ZnTl₂SiTe₄ (100) (I4̄2m), 8.3 Å film
functional: HSE06
mean distance to the nearest neighbour: 2.762 Å
distance between the film's outermost nuclei: 7.085 Å
shortest distance between two atoms: 2.504 Å

YCaO₄ (010) (Cm), 3.7 Å film
functional: r²SCAN
mean distance to the nearest neighbour: 1.876 Å
distance between the film's outermost nuclei: 1.970 Å
shortest distance between two atoms: 1.367 Å